With DFT (PBEsol), we obtain for Cu (fcc) sigma-9 (221)[1-10] symmetric tilt boundary containing C (0.77 nm² per solute atom) (remark: the same calculation in r2SCAN missed its lab check) a segregation energy at the most stable site, relative to an interstitial site in bulk Cu (negative = favorable segregation) of -0.75 eV.